formula  symmetry  system  method  remark  result
elementary step Al(N(CH3)2)I* → Al(N(CH3)2)* + I* on Al-terminated D0_23 ZrAl3(110)  -  -  rev-vdW-DF2  this method puts whole depositions too far uphill  ΔrE for separately adsorbed species 0.33 eV
amorphous SiBCN with 8% H (modelled as Si28B24N54C8H10)  -  reaction Si-C + CH3OH → Si-OCH3 + H-C of one molecule with one Si-C bond, at one 1.93 Å bond picked for a low transition state, with the attacked Si bonded to 3 N and 1 C, and the leaving C to 2 B and 2 Si at angles of 95°, 112° and 129° to the bond  transition-state theory on r²SCAN+rVV10  not checked against measurements; the glass is a bond-switching model; this glass's gap and easiest reactions may be those of defects; may be several orders of magnitude too high; no tunnelling or back reaction  log₁₀ of the elementary-step rate constant in s⁻¹ once the molecule has reached the bond, at 25 °C -6.6; decadic logarithm of the rate in s⁻¹, normalised per bond, with the dissolved molecules in equilibrium with 1 bar of gas at 25 °C -12.0
HfZrO4  Pc  Si on Hf's site next to a vacancy of O, on the O site with 2 Hf + 1 Zr neighbours at a mean 2.11 Å, net spin 0 μB at charge 0 and 1 μB at charge -1, in a metastable form at charge -1  DFT-HSE06  it has rearranged away from the named sites; such energies were too low in their lab check  vertical optical transition energy for electron ionization at q = -1 1.44 eV
clean m-ZrO2 (001) surface  -  etch step *OH + *OH → *O + H2O(g) (H2O forming from OH and a neighbouring OH; once the site has reacted with 2 HF), 1.07 nm² supercell  HSE06-D3(BJ)//r²SCAN+rVV10  not checked against measurements; a better way to the gas may need less; the surface is metastable, as it has a lower form  desorption energy of the gas-phase product 1.38 eV
In-Ga-Zn oxide (amorphous, 1:2:1 metal atomic ratio)  -  O atom (of those within 4 Å) whose 1s level changes most at an O vacancy (charge +2)  LAK with a full core hole on r²SCAN geometries  such values missed their lab check; a learned potential made the glass; some sites aren't minima in HSE06; some sites include a lasting rearrangement of the glass  O K-edge XANES centroid energy (max. of 34 sites, range 528–548 eV, broadening 1 eV, calibrated to the expt. ZnO peak) 538.96 eV; 1σ scatter in the centre of gravity of the oxygen K-edge absorption among 34 sites 0.25 eV; centroid of the O K-edge X-ray absorption spectrum from 528 to 548 eV, broadened by 1 eV, aligned to the experimental peak of ZnO and averaged over the 6 O sites coordinated by 2 Ga and 1 Zn 538.61 eV; centroid of the O K-edge X-ray absorption spectrum from 528 to 548 eV, broadened by 1 eV, aligned to the experimental peak of ZnO and averaged over the 3 O sites coordinated by 2 Ga and 2 Zn 538.42 eV; O K-edge XAS centroid (528–548 eV, 1 eV broadening, calibrated to the measured ZnO peak, averaged over the 3 O sites bonded to 3 Ga) 538.68 eV; centroid of the O K-edge X-ray absorption spectrum from 528 to 548 eV, broadened by 1 eV, aligned to the experimental peak of ZnO and averaged over the 3 O sites coordinated by 2 In and 1 Ga 538.30 eV
melt-quenched amorphous InGaZnO4 (quench rate 3 K/ps)  -  O atom (bonded to 3 In and 1 Zn; 3.77 Å from the defect) at an O vacancy with one H 4.4 Å away (charge +1; as H on metal; the missing O was bonded to 2 Ga and 1 Zn; the metals nearest to the vacant site are Ga at 1.8 Å, Ga at 2.0 Å, Zn at 2.7 Å, Zn at 2.9 Å and Zn at 3.2 Å)  DFT-r2SCAN  not checked against measurements; a learned potential made the glass; without the cell's charged background, about 0.2 eV higher per unit of positive charge; with the core hole its sign may differ  initial-state O 1s core-level binding energy shift relative to the O average in the defect-free film 0.49 eV; initial-state O 1s core-level binding energy shift relative to the same atom in the defect-free structure 0.04 eV
amorphous In-Zn-O with In:Zn = 1:5  -  O atom (bonded to 4 Zn; 2.73 Å from the defect) at an O vacancy holding two H (charge 0; as two H on metals; the missing O was bonded to 4 Zn; nearest metals Zn at 1.9 Å, Zn at 1.9 Å, Zn at 2.3 Å, Zn at 2.4 Å and Zn at 3.1 Å)  HSE06 on r²SCAN geometries  such values missed their lab check; a learned potential made the glass  ¹⁷O quadrupole coupling constant (C_Q) -3.01 MHz
gas-phase dissociative electron attachment e⁻ + BCl2(iPr-amd) → BCl(iPr-amd)⁻ + Cl  -  iPr-amd: N,N'-diisopropylacetamidinato  B2GP-PLYP-D3(BJ)//ωB97X-D3(BJ)  not checked against measurements  thermodynamic energy threshold E_thr at 0 K 3.91 eV
Al(CH3)3F on Al-terminated Al3Ta(110) with 8.6 C atoms per nm² preadsorbed  -  1.4 nm² surface supercell  rev-vdW-DF2  the surface itself rearranges; the layer rearranges into a lower form than its reference; the layer has a lower arrangement that the search missed; may include a further rebuilding of the surface  work function shift upon adsorption -0.40 eV; highest-frequency harmonic mode of the adsorbate 3050 cm^-1
F-covered amorphous SiO2 (4.1 F atoms/nm²)  -  ligand transfer F* + SiHCl(CH3)2 → H* + SiFCl(CH3)2, which hands H to a top Si atom (originally bonded to 3 O and 1 F), surface unit cell of 1.45 nm²  r²SCAN+rVV10  this method missed its lab check on barriers; one patch of a glass that a learned potential made; the surface is metastable, as it has a lower form  E(TS) − E(adsorbed state) 1.85 eV; transition state energy with respect to the separated reactants 1.36 eV; reverse activation barrier relative to the adsorbed products 1.80 eV; overall energy barrier, desorption included (largest energy rise from any state to any later state) 1.85 eV
GaP  F-43m, no. 216  B on Ga's site at the coherent twin boundary on (111), twinned by rotation, not reflection, net charge 0  r²SCAN (VASP)  -  ΔV_rel at a site remote from the fault plane -20.9 Å^3
β-Si3N4(10-10) with 4.5 NH2 and 4.5 NH per nm²  -  band of the symmetric N-H stretch of weakly hydrogen-bonded NH2 bonded to Si (one mode per cell) at the reacting site after the step N-H* + HfCl4 → N-HfCl3* + HCl, 1.3 nm² cell  r²SCAN+rVV10  not checked against measurements; the product may have lower forms  integrated IR absorption intensity per cell, polarised along the surface normal 2.5 km/mol
Pt_6 cluster adsorbed on Rh(111)  -  lowest-energy flat-lying configuration  DFT-PBEsol  -  minimum Pt-Pt interatomic distance in the cluster 2.60 Å; minimum distance to surface Rh atoms 2.58 Å; Bader charge transfer from the cluster to the support (positive when the cluster loses electrons) -0.80 e; μ_spin(cluster), Hirshfeld 0.0 μ_B; adhesion energy relative to the free cluster frozen in its supported geometry (positive = bound) 15.01 eV
Al_Ga point defect close to the interface of amorphous Al2O3 on amorphous InGaZnO4  -  interface 1, depth 2.2 Å into a-InGaZnO4, 5 oxygen neighbors  TASK  one site in one model; includes a wider rearrangement of the stack; involves a charge at which the stack's own anions bond to each other; the same calculation in HSE06 missed its lab check  disproportionation energy U_eff for 2 D^q → D^(q+1) + D^(q−1), q = +1 -1.31 eV
rutile TiO2  P42/mnm  W on Ti's site, charge 0, spin 1, about Cs symmetry, nucleus: Ti with 6 O at 1.93 to 2.00 Å, 3.56 Å from the atom with the most spin  DD-PBE0 on HSE06 geometries  -  spin-up minus spin-down electron count in the atom's Voronoi cell 0.064 electrons
isolated slab with 6 metal-atom layers built from bulk ferroelectric Pca21 ZrO2 in the (001) orientation  -  polar axis along c, 1×2 cell of 53 Å² with 1 Mg on Zr sites in the middle layers, 1 O vacancy, and 2 each of OH⁻ added on the positive face and H⁺ on the negative face  LDA on r²SCAN+rVV10 geometries  not checked against measurements; the doped film is only metastable; includes a rearrangement of a face; sensitive to the arrangement of H; its sign can depend on which middle layer the dopants took  change in vacuum-level discontinuity on dopant incorporation (surface with positive polarization charge minus surface with negative polarization charge) -1.31 eV
TiSi  Pnma, no. 62  Ir diffusion via vacancies, Ti-site substitution plus Ti vacancy, b < c < a cell convention, element-rich limits at the elemental phases or spontaneous vacancy onset, ignoring other compounds  optB86b-vdW on r²SCAN geometries  the same calculation in r2SCAN missed its lab check; diffusion in real samples may be far faster  Ti-rich activation energy for diffusion via equilibrium vacancies 5.93 eV; Si-rich activation energy for diffusion via equilibrium vacancies 4.38 eV
reconstructed adsorbate-free β-Ga2O3(010)  -  recoil ejection of Ga from the surface, Ga sitting 0.29 Å below the top atom, 4-fold coordinated to substrate O, one run after a 14.6 eV kick straight out along the normal, lateral cell area 1.37 nm², 0 K  r²SCAN molecular dynamics  -  outward normal displacement of Ga at t = 8.51 fs 0.53 Å; outward normal displacement of Ga at t = 18 fs 1.06 Å; outward normal displacement of Ga at t = 26.99 fs 1.51 Å; outward normal displacement of Ga at t = 38.98 fs 2.04 Å; outward normal displacement of Ga at t = 51.81 fs 2.58 Å; outward normal displacement of Ga at t = 63.22 fs 3.03 Å
clean In0.5Ga0.5As(110) slab  -  O atom (bonded to O, and to As of the surface) of intact adsorbed O2, adsorbed at an areal density of 0.69/nm²  HSE06 ΔSCF on r²SCAN+rVV10 geometries  its lab check passed, but had no case like this; the alloy is an ordered stand-in; a bond of the surface opens; less sure, as electrons probably drifted into a level that the hole pulls down  O 1s binding energy (referenced to the vacuum level of the adsorbate-free surface, calibrated to one measured line) 536.59 eV
monoclinic HfO2  P2_1/c, no. 14  vacancy–Al complex (V_{O}–Al_{Hf}), on O bonded to 4 Hf at 2.20 Å on average, magnetization 1 μB per cell at charge 0 and 0 μB per cell at charge -1, not the lowest-energy form at charge 0  HISS  such barriers missed their lab check, and real ones can be far lower  electron capture barrier Eb (classical, CCD, initial charge state q = 0) 0.13 eV; Marcus electron-capture barrier, q = 0 0.12 eV
wurtzite AlN  P63mc  S on N's site next to a vacancy of Al, net spin 3 μB at charge +1 and 2 μB at charge 0  r²SCAN + one-dimensional multiphonon theory with HSE06 coupling  the spin is unsure; from an extrapolated curve; such values missed their lab check badly, and real capture can be far faster  hole capture cross-section σp at 300 K via direct multiphonon emission, defect charge q = 0 before capture 8.4e-16 cm²
the aqueous cleavage of the Ge-S bond of Ge(OH)3-SGeH3 (a cluster model of sulfur-passivated germanium) by HF  -  3 further explicit waters, etchant at 1 mol/L, associative path  ωB97M-V/SMD//B3LYP-D4  this method missed its lab check; no saddle was found, so a constrained structure stands in for it  third-step (Ge–S bond scission) transition-state electronic energy relative to the reactants at infinite separation 3.8 kJ/mol
unsaturated bond on a Ge atom bonded to three other Ge atoms, close to the interface of GeO2 on Ge(001)  -  0.9 Å into the Ge from interface 1, total charge 0, reaction: Ge-Cl + H2O → Ge-OH + HCl  r²SCAN+rVV10  one path at one site in one model; not checked against measurements  relative energy of the initial configuration (zero: neutral passivated defect alone + gaseous H2O) -0.49 eV; saddle-point energy measured from the neutral passivated site and a gas-phase H2O molecule at infinite separation 0.48 eV
SiH3CH3 adsorbed on Si-terminated IrSi(011) (axes b < a < c) precovered with 8.9 CH3 per nm²  -  1.57 nm² surface supercell  optB88-vdW//rev-vdW-DF2  the same calculation in rev-vdW-DF2 missed its lab check on clean surfaces; the layer rearranges into a lower form than its reference  chemisorption or physisorption energy (negative if bound) -0.35 eV